DFT results

[DD-r2SCANH] layered perovskite K2MgF4: excess of the least direct gap over the band gap by DD-r2SCANH = 0.15 eV
[DD-r2SCANH with spin-orbit coupling] Na2AgSbS3 (space group #8): excess of the least direct gap over the band gap by DD-r2SCANH = 0.00 eV
[DD-r2SCANH with spin-orbit coupling] Ag4CuI4Br (space group #79): excess of the least direct gap over the band gap by DD-r2SCANH = 0.44 eV
[DD-r2SCANH with spin-orbit coupling] CsNbMoO6 (space group #9): excess of the least direct gap over the band gap by DD-r2SCANH = 0.11 eV
[DD-r2SCANH with spin-orbit coupling] Cu3VO4 (space group #121): excess of the least direct gap over the band gap by DD-r2SCANH = 0.16 eV
[DD-r2SCANH with spin-orbit coupling] LiTlS (space group #129): excess of the least direct gap over the band gap by DD-r2SCANH = 0.53 eV
[DD-r2SCANH with spin-orbit coupling] LiSbS2 (space group Cmc21): excess of the least direct gap over the band gap by DD-r2SCANH = 0.21 eV
[DD-r2SCANH with spin-orbit coupling] chalcopyrite AgGaSe2: excess of the least direct gap over the band gap by DD-r2SCANH = 0.00 eV
[DD-r2SCANH with spin-orbit coupling] CaLa2SnO6 (space group #148): excess of the least direct gap over the band gap by DD-r2SCANH = 0.33 eV
[DD-r2SCANH with spin-orbit coupling] Li3(OH)2I (space group #59): excess of the least direct gap over the band gap by DD-r2SCANH = 0.00 eV
[DD-r2SCANH with spin-orbit coupling] Zn6SiO8 (space group #111): excess of the least direct gap over the band gap by DD-r2SCANH = 0.05 eV
[DD-r2SCANH with spin-orbit coupling] Cs2SiSbP (space group #2): excess of the least direct gap over the band gap by DD-r2SCANH = 0.31 eV